Calculated properties

At the transition-state theory on r2SCAN+rVV10 level, bis(cyclopentadienyl)cobalt adsorbed on non-crystalline HfO₂ with 6.7 surface OH groups per square nanometer (in-plane cell area 1.19 nm²) (remark: not checked against measurements; one patch of a glass that a learned potential made) shows a Arrhenius activation energy of molecular desorption (250 °C) of 0.93 eV, a log10 of the prefactor of molecular desorption in s⁻¹ (250 °C) of 16.9, a log10 of the rate constant of molecular desorption in s⁻¹ (150 °C) of 5.9, a log10 of the rate constant of molecular desorption in s⁻¹ (250 °C) of 8.0, a log10 of the rate constant of molecular desorption in s⁻¹ (350 °C) of 9.4 and a log10 of the rate constant of molecular desorption in s⁻¹ (450 °C) of 10.4.

According to transition-state theory on rev-vdW-DF2//r2SCAN+rVV10, tetrakis(ethylmethylamido)hafnium adsorbed on amorphous SiO2 with 4.1 Si-CH3 per nm² (1.45 nm² cell) (remark: not checked against measurements; one patch of a glass that a learned potential made; the slab may have a lower form) has a Arrhenius activation energy of molecular desorption (250 °C) of 0.66 eV, a log10 of the rate constant of molecular desorption in s⁻¹ (150 °C) of 11.3 and a log10 of the rate constant of molecular desorption in s⁻¹ (250 °C) of 12.8.

According to transition-state theory on r2SCAN+rVV10, tris(cyclopentadienyl)lanthanum adsorbed on a full inhibitor layer of aniline (bound by aniline → C6H6N* + ½ H2; 4.5 per nm²), less one molecule per cell, on bare TiN(100) (1.78 nm² cell) (remark: not checked against measurements; with estimated vibrations) has a Arrhenius activation energy of molecular desorption (250 °C) of 0.85 eV, a log10 of the prefactor of molecular desorption in s⁻¹ (250 °C) of 17.6, a log10 of the rate constant of molecular desorption in s⁻¹ (150 °C) of 7.4, a log10 of the rate constant of molecular desorption in s⁻¹ (250 °C) of 9.4 and a log10 of the rate constant of molecular desorption in s⁻¹ (350 °C) of 10.7.

According to transition-state theory on rev-vdW-DF2//r2SCAN+rVV10, tricarbonyl(trimethylenemethane)ruthenium adsorbed on a full inhibitor layer of aniline (bound by aniline → C6H6N* + ½ H2; 2.7 per nm²) on bare W(110) (1.48 nm² cell) (remark: not checked against measurements; with estimated vibrations) has a Arrhenius activation energy of molecular desorption (250 °C) of 0.49 eV, a log10 of the rate constant of molecular desorption in s⁻¹ (150 °C) of 11.6 and a log10 of the rate constant of molecular desorption in s⁻¹ (250 °C) of 12.8.